DFT results

CoAsO4 (space group C2/m) (at 2 GPa) was studied in HSE06+D3(BJ), where its volume per atom equals 10 Å³/atom.
Within GGA-PBEsol, Al2B (space group P-3m1, No. 164) is found to have a near-Fermi-level density of states (DOS, window half-width ≈ 0.2 eV) of 0.272 states/eV per atom.
Within r²SCAN, InAu2ZnGa (space group P3m1) is found to have a formation energy from the elements of -0.2 eV per atom.
Y2RuSi2 (space group P4/mbm) was studied in PET-OMAD-S (machine-learned potential), where its elastic stiffness constant C11 equals -2857 GPa, its elastic stiffness constant C12 equals 3150 GPa, its elastic stiffness constant C13 equals 79.46 GPa, its elastic stiffness constant C33 equals 185.8 GPa and its elastic stiffness constant C44 equals 82.41 GPa.